Calculated properties

crystal & symmetry & theory & volume [Å³/atom] \\
\hline
LaMn2Ge2N & Cmmm & hybrid DFT (HSE06) & 17.0 \\